Relaxed structures from a DFT study of gaseous Ti(OMe)4(SMe2); name: (dimethyl sulfide)tetramethoxotitanium

They can include metastable forms and fragments. An ion may have rearranged or come apart. Learned potentials proposed many of the starting structures.

The neutral form of Ti(OMe)4(SMe2) (6 C, 18 H, 4 O, 1 S and 1 Ti atoms, singlet), relaxed in ωB97X-D3(BJ):
30
pbc="F F F"
Ti -0.455 -0.02 -0.158
C -0.032 2.828 0.54
O 0.4 1.497 0.419
H -1.049 2.959 0.129
H 0.652 3.504 -0.004
H -0.043 3.135 1.602
C -0.834 -2.584 1.44
O -0.884 -1.219 1.134
H 0.086 -3.053 1.044
H -0.853 -2.728 2.535
H -1.7 -3.119 1.01
C -0.661 -0.427 -3.081
O -0.025 -0.58 -1.837
H -0.037 0.186 -3.757
H -1.644 0.064 -2.97
H -0.811 -1.414 -3.554
C -3.361 0.547 0.105
O -2.093 0.663 -0.485
H -3.671 1.513 0.542
H -4.109 0.256 -0.653
H -3.352 -0.214 0.906
C 3.008 0.04 -0.763
S 2.041 -1.082 0.245
C 2.423 -0.468 1.884
H 2.715 1.075 -0.537
H 2.76 -0.187 -1.808
H 4.083 -0.111 -0.593
H 2.144 0.593 1.95
H 1.813 -1.044 2.594
H 3.488 -0.612 2.119

The cation of Ti(OMe)4(SMe2) (6 C, 18 H, 4 O, 1 S and 1 Ti atoms, charge +1, doublet), relaxed in ωB97X-D3(BJ):
30
pbc="F F F"
Ti -0.66 0.147 -0.18
C 0.24 2.927 0.718
O 0.288 1.552 0.38
H -0.742 3.186 1.146
H 0.419 3.542 -0.178
H 1.021 3.149 1.463
C -0.463 -2.649 0.719
O 0.096 -1.336 0.729
H -0.211 -3.176 -0.216
H -0.078 -3.222 1.577
H -1.558 -2.581 0.811
C -0.7 -0.034 -3.289
O -0.432 -0.115 -1.906
H -0.187 0.84 -3.721
H -1.784 0.061 -3.463
H -0.338 -0.947 -3.787
C -3.75 0.483 0.216
O -2.352 0.282 0.22
H -3.974 1.536 0.445
H -4.164 0.228 -0.771
H -4.212 -0.159 0.982
C 2.814 -0.56 -0.46
S 2.422 -1.527 0.982
C 2.402 -0.3 2.267
H 2.27 0.394 -0.437
H 2.53 -1.148 -1.343
H 3.899 -0.378 -0.467
H 1.691 0.492 1.994
H 2.096 -0.799 3.195
H 3.417 0.11 2.378

The anion of Ti(OMe)4(SMe2) (6 C, 18 H, 4 O, 1 S and 1 Ti atoms, charge -1, doublet), relaxed in ωB97X-D3(BJ):
30
pbc="F F F"
Ti -0.11 -0.438 0.087
C -0.918 2.38 0.651
O -0.036 1.514 0.012
H -0.385 3.057 1.357
H -1.694 1.841 1.23
H -1.444 3.038 -0.078
C 1.254 -1.04 2.641
O 1.218 -1.192 1.261
H 1.562 -1.983 3.144
H 1.985 -0.26 2.954
H 0.27 -0.747 3.064
C -2.146 -1.091 -1.955
O -0.834 -1.222 -1.517
H -2.236 -0.337 -2.77
H -2.837 -0.774 -1.145
H -2.534 -2.05 -2.364
C -2.15 -1.831 1.612
O -1.675 -0.58 1.243
H -2.999 -1.749 2.327
H -2.519 -2.423 0.744
H -1.374 -2.456 2.11
C 1.368 0.9 -2.736
S 2.079 -0.227 -1.534
C 3.006 0.93 -0.524
H 0.808 1.675 -2.193
H 0.662 0.304 -3.331
H 2.139 1.337 -3.389
H 2.313 1.703 -0.16
H 3.377 0.354 0.335
H 3.85 1.368 -1.079

The neutral form of Ti(OMe)3(SMe2) (5 C, 15 H, 3 O, 1 S and 1 Ti atoms, doublet), relaxed in ωB97X-D3(BJ):
25
pbc="F F F"
Ti -0.774 0.108 -0.317
C -0.252 3.132 -0.349
O -0.965 1.933 -0.407
H -0.514 3.785 -1.202
H -0.485 3.689 0.579
H 0.841 2.957 -0.379
C 1.645 0.023 -1.95
O 1.058 -0.213 -0.701
H 2.015 -0.916 -2.405
H 0.935 0.479 -2.673
H 2.506 0.713 -1.864
C -2.935 -1.971 -1.442
O -2.001 -1.132 -0.842
H -2.456 -2.625 -2.194
H -3.42 -2.618 -0.688
H -3.727 -1.39 -1.949
C 1.024 0.687 2.37
S -0.214 -0.585 2.082
C 0.845 -2.01 1.809
H 0.494 1.646 2.452
H 1.712 0.717 1.514
H 1.561 0.484 3.307
H 1.515 -1.795 0.965
H 1.403 -2.244 2.727
H 0.188 -2.853 1.556

The cation of Ti(OMe)3(SMe2) (5 C, 15 H, 3 O, 1 S and 1 Ti atoms, charge +1, singlet), relaxed in ωB97X-D3(BJ):
25
pbc="F F F"
Ti -0.435 0.294 -0.215
C -0.851 3.353 0.366
O -0.528 1.986 0.18
H 0.075 3.946 0.332
H -1.527 3.686 -0.434
H -1.336 3.485 1.345
C -1.797 -0.392 -2.963
O -1.071 -0.16 -1.769
H -2.471 -1.25 -2.824
H -2.382 0.504 -3.22
H -1.088 -0.608 -3.776
C -1.516 -1.494 2.126
O -0.855 -0.787 1.093
H -0.79 -2.145 2.637
H -2.319 -2.113 1.699
H -1.94 -0.784 2.852
C 2.558 0.2 1.194
S 1.984 -0.06 -0.491
C 2.052 -1.852 -0.639
H 1.953 -0.379 1.904
H 2.464 1.274 1.407
H 3.615 -0.091 1.256
H 3.102 -2.169 -0.6
H 1.471 -2.33 0.161
H 1.63 -2.112 -1.619

The anion of Ti(OMe)3(SMe2) (5 C, 15 H, 3 O, 1 S and 1 Ti atoms, charge -1, singlet), relaxed in ωB97X-D3(BJ):
25
pbc="F F F"
Ti -0.458 1.105 -0.392
C -1.571 3.86 -1.618
O -1.102 2.683 -1.087
H -2.609 3.757 -2.001
H -1.582 4.677 -0.865
H -0.945 4.207 -2.468
C 2.596 1.195 0.538
O 1.288 0.925 0.212
H 3.167 1.602 -0.324
H 2.676 1.937 1.361
H 3.133 0.281 0.876
C -2.506 -1.365 -0.349
O -1.501 -0.428 -0.257
H -3.363 -1.118 0.313
H -2.904 -1.448 -1.382
H -2.148 -2.376 -0.055
C 0.495 -1.879 2.123
S 0.964 -3.312 1.139
C 1.249 -2.502 -0.443
H 0.242 -2.243 3.129
H -0.37 -1.37 1.676
H 1.323 -1.159 2.188
H 0.347 -1.966 -0.772
H 2.072 -1.777 -0.372
H 1.509 -3.285 -1.17
